Calculated properties

r2SCAN run on Sr6GaRu2O12 in C2/m, No. 12, calculated at 300 K finished: ω at 50% κph accumulation = 61 cm⁻¹, ω at 90% κph accumulation = 192 cm⁻¹
r2SCAN+rVV10 run on GaPSe4 in I-4, No. 82, calculated at 600 K finished: ω at 50% κph accumulation = 37 cm⁻¹, ω at 90% κph accumulation = 85 cm⁻¹
r2SCAN run on La3Si2O8F in C2/c, No. 15, calculated at 300 K finished: ω at 50% κph accumulation = 49 cm⁻¹, ω at 90% κph accumulation = 277 cm⁻¹
r2SCAN+rVV10 run on BaCa2Bi2 in P-3m1, No. 164, calculated at 300 K finished: ω at 50% κph accumulation = 39 cm⁻¹, ω at 90% κph accumulation = 64 cm⁻¹
r2SCAN+rVV10 run on spinel Y2CdSe4, calculated at 600 K finished: ω at 50% κph accumulation = 25 cm⁻¹, ω at 90% κph accumulation = 95 cm⁻¹
r2SCAN+U run on Ni2MnPtO8 in P2/m, No. 10, calculated at 300 K finished: ω at 50% κph accumulation = 91 cm⁻¹, ω at 90% κph accumulation = 222 cm⁻¹
r2SCAN run on InAsO4 in I4_1/amd, No. 141, calculated at 300 K finished: ω at 50% κph accumulation = 78 cm⁻¹, ω at 90% κph accumulation = 185 cm⁻¹
r2SCAN run on LiH2PO4 in Pna2_1, No. 33, calculated at 300 K finished: ω at 50% κph accumulation = 45 cm⁻¹, ω at 90% κph accumulation = 173 cm⁻¹
r2SCAN run on BaPdMoO6 in P312, at 300 K finished: ω at 50% κph accumulation = 54 cm⁻¹, ω at 90% κph accumulation = 234 cm⁻¹
r2SCAN run on clinopyroxene ZnSiO3 in C2/c, at 300 K finished: ω at 50% κph accumulation = 93 cm⁻¹, ω at 90% κph accumulation = 436 cm⁻¹
r2SCAN run on Y3ScO6 in Cmc2_1, No. 36, calculated at 600 K finished: ω at 50% κph accumulation = 68 cm⁻¹, ω at 90% κph accumulation = 214 cm⁻¹
r2SCAN+U run on Cs2CoSiO4 in Cmc2_1, No. 36, calculated at 300 K finished: ω at 50% κph accumulation = 34 cm⁻¹, ω at 90% κph accumulation = 206 cm⁻¹